Compound; Symmetry; System; Method; Remark; Result
monoclinic HfO2; P21/c; Ti on Hf's site next to interstitial H, charge 0, spin 1/2, about C1 symmetry, nucleus: H with 1 O at 0.99 Å and 1 Ti at 2.20 Å, part of the defect, 2.2 Å from the atom with the most spin; PBEsol on HSE06 geometries; -; "isotropic ¹H hyperfine coupling a 5.75 MHz; axial ¹H hyperfine coupling b (A∥ = a + 2b) 7.02 MHz; net spin on the atom (in its Voronoi cell) 0.015 electrons"
beta-Si₃N₄; -; C-H pair (C_N–Hᵢ), charge -1, spin 1/2, on the N site with 3 Si at a mean 1.74 Å, about Cs symmetry, nucleus: H with 1 C at 1.11 Å, part of the defect, 4.66 Å from the atom with the most spin; r²SCAN on HSE06 geometries; this charge is never the stable one; "isotropic ¹H hyperfine coupling a 16.5 MHz; axial ¹H hyperfine coupling b (A∥ = a + 2b) 0.83 MHz; net spin on the atom (in its Voronoi cell) 0.010 electrons"
wurtzite GaN; -; P-H pair (P_N–Hᵢ), charge 0, spin 1/2, about Cs symmetry, nucleus: H with 1 P at 1.69 Å, part of the defect and with the most spin; DD-PBE0 on HSE06 geometries; this charge is never the stable one; "isotropic ¹H hyperfine coupling a 684 MHz; axial ¹H hyperfine coupling b (A∥ = a + 2b) 2.02 MHz; net spin on the atom (in its Voronoi cell) 0.353 electrons"
zinc-blende BN; -; H interstitial, charge 0, spin 1/2, about C3v symmetry, nucleus: H with 1 N at 1.05 Å and 1 B at 1.31 Å, part of the defect, 1.31 Å from the atom with the most spin; r²SCAN on HSE06 geometries; -; "isotropic ¹H hyperfine coupling a 24.8 MHz; axial ¹H hyperfine coupling b (A∥ = a + 2b) 56.3 MHz; net spin on the atom (in its Voronoi cell) 0.149 electrons"
A-type La₂O₃; -; H-O pair (Hᵢ–Oᵢ), charge 0, spin 1/2, about Cs symmetry, nucleus: H with 1 O at 1.00 Å and 3 La at 2.70 to 2.81 Å, part of the defect, 3.08 Å from the atom with the most spin; PBEsol on HSE06 geometries; this charge is never the stable one; "isotropic ¹H hyperfine coupling a -5.27 MHz; axial ¹H hyperfine coupling b (A∥ = a + 2b) 13.4 MHz; net spin on the atom (in its Voronoi cell) 0.016 electrons"
4H-SiC; P6₃mc, no. 186; vacancy-H pair (V_Si–Hᵢ), 4H polytype, charge -1, spin 1, on the hexagonal site of Si, about C3v symmetry, nucleus: H with 1 C at 1.10 Å, part of the defect, 2.49 Å from the atom with the most spin; r²SCAN on HSE06 geometries; -; "isotropic ¹H hyperfine coupling a 0.47 MHz; axial ¹H hyperfine coupling b (A∥ = a + 2b) 0.70 MHz; net spin on the atom (in its Voronoi cell) 0.034 electrons"
α-quartz SiO₂; -; vacancy-H pair (V_Si–Hᵢ), charge +1, spin 1, about C1 symmetry, nucleus: H with 1 O at 0.96 Å, part of the defect, 2.85 Å from the atom with the most spin; PBEsol on HSE06 geometries; -; "isotropic ¹H hyperfine coupling a -0.09 MHz; axial ¹H hyperfine coupling b (A∥ = a + 2b) 3.81 MHz; net spin on the atom (in its Voronoi cell) 0.005 electrons"
wurtzite AlN; -; H-N pair (Hᵢ–Nᵢ), charge -1, spin 1/2, about Cs symmetry, nucleus: H with 1 N at 1.01 Å, part of the defect, 2.81 Å from the atom with the most spin; r²SCAN on HSE06 geometries; this charge is never the stable one; "isotropic ¹H hyperfine coupling a 77.9 MHz; axial ¹H hyperfine coupling b (A∥ = a + 2b) -7.67 MHz; net spin on the atom (in its Voronoi cell) 0.063 electrons"
diamond cubic Si; Fd-3m; Ge on Si's site next to interstitial H, charge 0, spin 1/2, about C3v symmetry, nucleus: H with 1 Si at 1.58 Å and 1 Ge at 1.71 Å, part of the defect, 1.71 Å from the atom with the most spin; DD-PBE0 on HSE06 geometries; "this charge is never the stable one; probably depends on the cell's size"; "isotropic ¹H hyperfine coupling a -27.8 MHz; axial ¹H hyperfine coupling b (A∥ = a + 2b) 8.35 MHz; net spin on the atom (in its Voronoi cell) 0.055 electrons"
monoclinic ZrO₂; P2₁/c, no. 14; H interstitial, charge 0, spin 1/2, about C1 symmetry, nucleus: H with 1 O at 0.98 Å and 1 Zr at 2.36 Å, part of the defect, 2.36 Å from the atom with the most spin; DD-PBE0 on HSE06 geometries; this charge is never the stable one; "isotropic ¹H hyperfine coupling a 6.27 MHz; axial ¹H hyperfine coupling b (A∥ = a + 2b) 2.38 MHz; net spin on the atom (in its Voronoi cell) 0.011 electrons"
rutile TiO₂; P4₂/mnm, no. 136; H-H pair (Hᵢ–Hᵢ), charge +1, spin 1/2, about C1 symmetry, nucleus: H with 1 O at 0.98 Å, part of the defect, 6.18 Å from the atom with the most spin; r²SCAN on HSE06 geometries; this charge is never the stable one; "isotropic ¹H hyperfine coupling a 0.01 MHz; axial ¹H hyperfine coupling b (A∥ = a + 2b) 0.23 MHz; net spin on the atom (in its Voronoi cell) 0.000 electrons"
zinc-blende SiGe; -; H interstitial, an ordered alloy, charge 0, spin 1/2, about C3v symmetry, nucleus: H with 1 Si at 1.58 Å, part of the defect, 4.33 Å from the atom with the most spin; PBEsol on HSE06 geometries; "this charge is never the stable one; probably depends on the cell's size; sensitive to the k-mesh; rough, as it's sensitive to the k-mesh"; "isotropic ¹H hyperfine coupling a 21.5 MHz; axial ¹H hyperfine coupling b (A∥ = a + 2b) 0.01 MHz"
zircon-type HfSiO₄; -; N-H pair (N_O–Hᵢ), charge +1, spin 1/2, about C1 symmetry, nucleus: H with 1 N at 1.03 Å and 1 Hf at 2.55 Å, part of the defect, 1.03 Å from the atom with the most spin; DD-PBE0 on HSE06 geometries; this charge is never the stable one; "isotropic ¹H hyperfine coupling a -47.6 MHz; axial ¹H hyperfine coupling b (A∥ = a + 2b) 26.0 MHz; net spin on the atom (in its Voronoi cell) 0.034 electrons"
tetragonal rutile SnO₂; -; N-H pair (N_O–Hᵢ), charge +1, spin 1/2, about Cs symmetry, nucleus: H with 1 O at 0.98 Å, part of the defect, 3.05 Å from the atom with the most spin; HSE06; a lower, rearranged state exists; "isotropic ¹H hyperfine coupling a 0.65 MHz; axial ¹H hyperfine coupling b (A∥ = a + 2b) 2.49 MHz; net spin on the atom (in its Voronoi cell) 0.000 electrons"
bixbyite In₂O₃; -; F-H pair (Fᵢ–Hᵢ), charge +1, spin 1/2, about C1 symmetry, nucleus: H with 1 O at 0.98 Å, part of the defect, 7.44 Å from the atom with the most spin; DD-PBE0 on HSE06 geometries; the defect's images may have set the spin's place; "isotropic ¹H hyperfine coupling a -0.04 MHz; axial ¹H hyperfine coupling b (A∥ = a + 2b) 0.39 MHz; net spin on the atom (in its Voronoi cell) 0.000 electrons"
alpha-Al₂O₃; -; H-H pair (Hᵢ–Hᵢ), charge -1, spin 1/2, about C1 symmetry, nucleus: H with 2 Al at 1.91 to 1.94 Å and 6 O at 2.01 to 2.05 Å, part of the defect and with the most spin; DD-PBE0 on HSE06 geometries; this charge is never the stable one; "isotropic ¹H hyperfine coupling a 1434 MHz; axial ¹H hyperfine coupling b (A∥ = a + 2b) 8.34 MHz; net spin on the atom (in its Voronoi cell) 0.665 electrons"